At the r²SCAN+rVV10//rev-vdW-DF2 level, Ru(CH2CHCHCH2)(PhEt) adsorbed on Ru(0001) precovered with 10.1 H per nm² (1.59 nm² cell, PhEt: ethylbenzene) (remark: the same calculation in rev-vdW-DF2 missed its lab check on clean surfaces; an adsorbate's ring lies on the surface, and has nearly left its metal; a bond is so stretched that an adsorbate may be little more than its pieces; the search may have missed a lower arrangement of the layer) shows a shift in adsorption energy vs. the clean surface (positive if weaker) of 0.72 eV.
According to r²SCAN on HSE06 geometries, Sn incorporated on the Hf sublattice adjacent to N incorporated on the O sublattice in monoclinic HfO2 (P2_1/c) (charge +2, spin 1/2, on the O site with 3 Hf at a mean 2.08 Å, about C1 symmetry, nucleus: O with 3 Hf at 2.05 to 2.15 Å, 2.6 Å from the atom with the most spin) (remark: the sign means little, as η is near 1) has a ¹⁷O CQ of 0.62 MHz.
At the ωB97M-V/SMD//B3LYP-D4 level, the first intermediate in the aqueous cleavage of the Sc-O bond of Sc(OH)2(H2O)-OSi(OH)3 (a cluster model of a silicate of Sc) by F⁻ (3 further explicit waters, etchant at 1 mol/L, a path on which the metal first binds the new group; at this point: with the bond whole and a new group other than water on the metal) shows a Wiberg bond index of the Sc–O bond to the leaving group of 0.46, an IAO-derived charge of the scandium center of 1.34 e, an IAO-derived partial atomic charge on the O being displaced of -1.03 e and a new-bond Sc–F Wiberg index of 0.58.
At the HSE06 ΔSCF on r²SCAN+rVV10 geometries level, a surface Zn atom (bonded to 4 O; 1.3 Å below the adsorbate-free surface's top heavy atom) beside the adsorbed product of the step O-H* + GaCl3 → O-GaCl2* + HCl on hydroxylated wurtzite ZnO(0001) surface with 5.6 OH per nm² in bridge sites (surface coverage 0.92 nm⁻²) (remark: its lab check passed, but had no case like this; the slab has an unscreened polarization field; the slab's own field lowers the top's lines by roughly 0.2 eV against the substrate's; the product may have lower forms) shows an EB(Zn 2p3/2) − EB(substrate Zn 2p3/2) of 0.78 eV.
According to rev-vdW-DF2, an ordered monolayer of the thiol C8H18S (R-SH → RS* + ½ H2, R = octyl) on clean θ-TaN(0001) (Ta-terminated) (areal density 5.38 nm⁻², 2-molecule supercell) (remark: this kind of calculation missed its lab check; such changes were mostly too negative) has a Φ_coated − Φ_uncoated of -2.44 eV.
At the DFT (r2SCAN) level, an O atom (bonded to 2 Ga and 1 Zn; 3.11 Å from the defect) at interstitial H (charge -1; as a hydroxyl; nearest metals Ga at 2.5 Å, Ga at 2.7 Å, Ga at 3.1 Å, Ga at 3.3 Å and Ga at 3.3 Å) in amorphous GaZnO_x (Ga/Zn = 2/1) (remark: not checked against measurements; a learned potential made the glass; metals trap two of the electrons; includes a lasting rearrangement of the glass; without the cell's charged background, about 0.2 eV higher per unit of positive charge; with the core hole its sign may differ) shows an initial-state contribution to the O 1s binding energy shift from the average over O atoms in the defect-free film of -0.60 eV and an initial-state ΔBE(O 1s) vs. the same atom without the defect of -1.30 eV.
According to DFT (PBEsol), the band of the antisymmetric Si-N stretch of NH bonded to two Si (one mode per cell) at the reacting site after the step N-H* + SiH3(NiPr2) → N-SiH3* + HNiPr2 on β-Si3N4(0001) with 6.0 NH2 and 6.0 NH per nm² (1.5 nm² cell) (remark: the product may have lower forms) has an average length of the stretching bonds of 1.721 Å.
At the r²SCAN with half a core hole level, an O atom (neighbours Ga at 1.83 Å (which has 4 O), Ga at 1.93 Å (5 O), Ga at 2.08 Å (5 O)) in amorphous InGaZnO4 quenched at 270 K/ps (sample 5, generated by quenching, no defect introduced, smeared by 1 eV, energy axis anchored to the peak position measured for ZnO) (remark: such values missed their lab check; a learned potential made the glass) shows a leading-edge position of the O K-edge XAS at σ_abs = 0.25 Mb of 532.41 eV, a normalized first moment of the O K-edge XAS spectrum over 528–548 eV of 539.11 eV, a location of the 1st of 4 maxima in the O K-edge absorption cross-section of 534.1 eV, an energy of the 2nd of 4 peaks in the O K-edge XANES of 536.1 eV, a photon energy at the 3rd of 4 O K-edge absorption maxima of 539.6 eV and an O K-edge XANES peak energy (peak 4 of 4) of 540.9 eV.
According to DFT (r2SCAN), an O atom (bonded to 2 In and 1 Ga; 2.59 Å from the defect) at interstitial H (charge -1; as H on metal; nearest metals In at 1.8 Å, In at 2.2 Å, Ga at 3.0 Å, Zn at 3.6 Å and In at 3.7 Å) in a-InGaZnO (In:Ga:Zn = 3:2:1) (remark: not checked against measurements; a learned potential made the glass; usually not the lowest form at this charge; includes a lasting rearrangement of the glass; without the cell's charged background, about 0.2 eV higher per unit of positive charge; with the core hole its sign may differ) has an initial-state contribution to the O 1s binding energy shift from the average over O atoms in the defect-free film of 0.06 eV and an initial-state ΔBE(O 1s) vs. the same atom without the defect of 0.02 eV.
At the PBEsol with a finer k-mesh on r²SCAN+rVV10 geometries level, a ferroelectric Pca2_1 Hf0.5Zr0.5O2(001) film sandwiched between Mo(110) electrodes under short-circuit conditions (8 cation planes thick, ordered alloy, bcc Mo strained to fit the film, single domain, polarization counted from cubic fluorite, with Ge in place of all the outermost cations at its top interface) (remark: not checked against measurements; an interface reacted) shows a ΔE (Pup state minus P_down state) of -0.27 J/m^2.
At the HSE06 on r²SCAN geometries level, an O atom (bonded to 2 In and 2 Zn; 2.57 Å from the defect) at an O vacancy holding one H (charge +1; as H on metal; the missing O was bonded to 3 In and 1 Zn; nearest metals In at 2.0 Å, Zn at 2.3 Å, In at 2.4 Å, In at 2.5 Å and Zn at 2.8 Å) in a-InGaZnO (In:Ga:Zn = 2:1:3) (remark: such values missed their lab check; a learned potential made the glass; the sign means little, as η is near 1) shows a ¹⁷O NMR quadrupolar coupling parameter C_Q of -2.02 MHz.
At the DFT (r2SCAN) level, an O atom (bonded to 3 In; 3.88 Å from the defect) at an O vacancy holding one H (charge -1; as H on metal; the missing O was bonded to 4 In; nearest metals In at 2.0 Å, In at 2.2 Å, In at 2.3 Å, In at 2.4 Å and Zn at 3.3 Å) in amorphous InZnO_x (In/Zn = 5/1) (remark: not checked against measurements; a learned potential made the glass; it may ionize in a larger cell; metals trap two of the electrons, and in HSE06 such forms are almost never as stable as charge +1; without the cell's charged background, about 0.2 eV higher per unit of positive charge; with the core hole its sign may differ) shows an initial-state contribution to the O 1s binding energy shift from the average over O atoms in the defect-free film of -0.29 eV and an initial-state ΔBE(O 1s) vs. the same atom without the defect of 0.11 eV.
According to DFT (PBEsol), tetragonal (P42/nmc) Hf0.5Zr0.5O2 with Y on 6.25% of the cation sites and Cl on 3.12% of the anion sites (stress-free, one quasi-random Hf15Zr15Y2O62Cl2 cell) (remark: not checked against measurements; the tetragonal cell is distorted, and is tetragonal only on average) has a shortest pseudocubic lattice parameter of 5.118 Å, a middle pseudocubic lattice parameter of 5.121 Å and a longest edge of the pseudocubic cell of 5.251 Å.
According to HSE06 at r²SCAN's lattice, Si incorporated on the La sublattice adjacent to N incorporated on the O sublattice in hexagonal La2O3 (P-3m1) (charge -2, at a 6-fold site of O, C1 but nearly Cs symmetry, local vibrational mode: the highest of 3, mainly a stretch of Si-N) (remark: its lab check passed, but had no case like this) has a vibrational frequency in the harmonic approximation of 680 cm^-1.
According to LAK on r²SCAN geometries, an O atom (neighbours Zn at 1.89 Å (which has 3 O), Zn at 1.95 Å (4 O), Zn at 1.99 Å (4 O), Zn at 2.19 Å (4 O); 2.89 Å from the defect) at an O vacancy with one H 2.2 Å away (charge 0; as H on metal; the missing O was bonded to 4 Zn; the metals nearest to the vacant site are Zn at 1.5 Å, Zn at 2.3 Å, Zn at 2.9 Å, Zn at 3.1 Å and Zn at 3.2 Å) in amorphous In-Ga-Zn oxide (In:Ga:Zn = 1:1:4) (remark: not checked against measurements; a learned potential made the glass; it may ionize in a larger cell; this form is never the stable one in HSE06) has a ¹⁷O isotropic hyperfine coupling constant of -47.0 MHz, a ¹⁷O hyperfine coupling Axx (smallest-magnitude principal value) of -38.9 MHz, an intermediate-magnitude principal value of the ¹⁷O hyperfine tensor of -39.4 MHz and a ¹⁷O hyperfine principal value (largest in magnitude) of -62.9 MHz.
According to PBE0-D3(BJ)//ωB97X-D3(BJ), the gas-phase ion-pair formation e⁻ + TeH(NEt2) → Te(NEt2)⁺ + H⁻ + e⁻ (remark: not checked against measurements; a ground state's spin is unsure) has a thermochemical threshold Eth(0 K) of 9.08 eV.